AlGa₃N₃As in Cm / MS-B86bl / density of states within about 0.2 eV of the Fermi level: 0.072 states/eV per atom
Cd4Se3Te in Pmm2 / r2SCAN+D3(BJ) / volume: 29.8 Å³/atom
YNb₂Ni₂ in I4/mmm / MACE-MPA-0 (machine-learned potential) / volume: 18.0 Å³/atom
AuNi₂Zn in I4̄m2 / DFT-r2SCAN / density of states within about 0.2 eV of the Fermi level: 1.029 states/eV per atom / mean Fermi velocity: 2.466 10⁵ m/s / Drude plasma energy (mean over directions): 4.729 eV / Drude plasma energy (in the basal plane): 4.500 eV / Drude plasma energy (along c): 5.157 eV / resistivity times mean free path, ρλ (mean over directions): 9.475 10⁻¹⁶ Ω m²
EuZn₂GaSi in I4mm / PET-OMat-S (machine-learned potential) (remark: without LO-TO splitting) / highest zone-center phonon: 322 cm-1
Ir3Ni3Ge2Si in P-62m / SCAN (remark: doubtful: it includes the strain energy of another functional's geometry) / formation energy: -0.29 eV/atom
ReMoS₄ in Amm2 / HSE06+D3(BJ) / volume: 16.8 Å³/atom
BaRh2P2 in I4/mmm / DFT-r2SCAN / formation energy: -1.10 eV/atom
SrPdF₆ in Fm3̄m, +2% biaxial strain in the (001) plane / mBEEF / energy relative to the unstrained cell: 5.549 meV/atom / mean in-plane stress, positive in tension: 2.383 GPa
KRbSnCl₆ in P3m1 / PET-MAD-S 1.6 (machine-learned potential) / formation energy: -1.72 eV/atom
Zr₃RuZn₂ in P4/mmm / r2SCAN+rVV10 / volume: 17.8 Å³/atom
VMo₂TaS₈ in Pmm2, +3% shear strain between [010] and [100] / r2SCAN+rVV10+SOC / density of states within about 0.4 eV of the Fermi level: 0.463 states/eV per atom
BaAgAl2 in R-3m / DFT-PBEsol / formation energy: -0.22 eV/atom
In₄AlAsSb₄ in R3m / optB88-vdW (remark: doubtful: it includes the strain energy of another functional's geometry) / formation energy: -0.13 eV/atom
Au3Cu5 in Cmmm / HISS / theoretical band gap: 0.00 eV
Mo₄AlC₂As in P6̄m2 / MACE-MPA-0 (machine-learned potential) / bulk modulus: 188 GPa
RbBeBr₃ in Cmc2₁ / PET-OMat-S (machine-learned potential) / formation energy: -1.49 eV/atom
OsGa in Pm3̄m / r2SCAN+rVV10 / volume: 13.7 Å³/atom
V₄CN in P3̄m1, on the lattice of Ta4CN / DFT-PBEsol / resistivity times mean free path, ρλ (along c): 22.20 10⁻¹⁶ Ω m²
Zr2Ge in I4/mcm / DFT (LDA) (remark: without LO-TO splitting) / highest zone-center phonon: 268 cm-1
ScNi₄Cu in F4̄3m, at 2 GPa / mBEEF / density of states within about 0.2 eV of the Fermi level: 0.927 states/eV per atom
In₄Al₃As₂Sb₅ in R3m / DFT-r2SCAN / volume: 30.7 Å³/atom
NaAgAlF6 in C2 / DFT-HSE06 / lowest optical phonon at the zone centre (negative if imaginary): 42.88 cm⁻¹
Ag₂ZnSiSe₂S₂ in C2 / r2SCAN+D3(BJ)-ATM / volume: 22.0 Å³/atom